r²SCAN gives tetragonal HfPt8 [No. 139] a density ρ of 20.52 g/cm³, an energy relative to the most stable decomposition products of -33 meV per atom, a cohesive energy of 6.32 eV/atom and a density of states at the Fermi level of 0.93 per eV per atom.
r²SCAN predicts that RuSe2 [Pa-3] has a density ρ of 8.09 g/cm³ and a cohesive energy of 4.31 eV/atom. In the lab, it shows a density of 8.25 g/cm³ (pyrite) and a cohesive energy of 4.59 eV per atom (heats of formation).
r²SCAN gives parkerite (Ni3Bi2S2) a density ρ of 8.48 g/cm³, an energy relative to the most stable decomposition products of -10 meV per atom, a cohesive energy of 3.81 eV/atom and a density of states at the Fermi level of 0.29 per eV per atom. Experimentally, Ni3Bi2S2 (parkerite, Pmc21) has a density of 8.4 g/cm³.
r²SCAN gives monoclinic molybdenum dioxide [No. 14] a density ρ of 6.47 g/cm³, an energy relative to the most stable decomposition products of -56 meV per atom, a cohesive energy of 5.88 eV/atom and a density of states at the Fermi level of 0.16 per eV per atom. Measurements on it find a density of 6470 kg/m³ (298 K) and a cohesive energy of 6.03 eV per atom (heats of formation).
r²SCAN gives tetragonal CaGa4 [No. 139] a density ρ of 5.34 g/cm³, an energy relative to the most stable decomposition products of -26 meV per atom, a cohesive energy of 3.11 eV/atom and a density of states at the Fermi level of 0.15 per eV per atom.
r²SCAN gives tetragonal SrCdSi2P4 [No. 82] a density ρ of 3.58 g/cm³, an energy relative to the most stable decomposition products of 96 meV per atom and a cohesive energy of 3.69 eV/atom.
r²SCAN gives monoclinic SrCaMgWO6 [No. 7] a density ρ of 5.98 g/cm³, an energy relative to the most stable decomposition products of 12 meV per atom and a cohesive energy of 6.06 eV/atom.
r²SCAN gives LaYO2(O2) [P21/m] a density ρ of 5.76 g/cm³, an energy relative to the most stable decomposition products of 80 meV per atom and a cohesive energy of 6.34 eV/atom.
r²SCAN+rVV10 predicts that rhombohedral KHf4S8 [No. 166] has a density ρ of 4.86 g/cm³, an energy relative to the most stable decomposition products of -5 meV per atom, a cohesive energy of 5.85 eV/atom and a density of states at the Fermi level of 0.33 per eV per atom.
r²SCAN gives cubic Mg2Ge3O8 [No. 212] a density ρ of 4.67 g/cm³, an energy relative to the most stable decomposition products of 47 meV per atom and a cohesive energy of 5.09 eV/atom.
r²SCAN+rVV10 gives rhombohedral Bi3InO6 [No. 148] a density ρ of 8.57 g/cm³, an energy relative to the most stable decomposition products of 67 meV per atom and a cohesive energy of 4.16 eV/atom.
r²SCAN gives orthorhombic Y4Zn3Al [No. 47] a density ρ of 5.25 g/cm³, an energy relative to the most stable decomposition products of 5 meV per atom, a cohesive energy of 3.47 eV/atom and a density of states at the Fermi level of 0.74 per eV per atom.